Task: estimate the DFT (r2SCAN) result for Ba substituting for Cs in CsTlIn2I4 [P2/m] (1 in 4).
Answer: a-axis length 8.703 Å, cell parameter along the b axis 5.185 Å, lattice constant c 8.799 Å, average distance from the dopant site to its 6 nearest neighbors 3.464 Å and relative change in volume per atom -0.881 %